Computed values

Compound & System & Functional & Remark & N-O distance (breaking bond) [Å] & N-O Mayer bond order (breaking bond) & Mo-O distance (forming bond) [Å] & Mo-O Mayer bond order (forming bond) \\
\hline
TS of the gas-phase oxygen-atom transfer MoBr4 + N2O → MoOBr4 + N2 & singlet pathway & ωB97X-D3(BJ) & spin-contaminated & 1.48 & 0.70 & 1.94 & 0.86 \\